Calculated properties

Compound, System, Theory, Remark, Ru-C distance in the transition state (breaking bond) [Å], C-O distance in the transition state (forming bond) [Å], Magnitude of the transition state's imaginary frequency (rigid slab) [cm-1], Net Bader charge on the adsorbate in the transition state [e], Zero-point correction to the forward barrier [eV]
reaction Ru(dmpd)* + O* → Ru* + CH3C(CH2)CHC(CH2)(CH3)O* on Ru(10-15), "dmpd: 2,4-dimethylpentadienyl", rev-vdW-DF2, a much lower path may exist; an earlier saddle may be higher, 2.80, 1.86, 383, -0.99, -0.03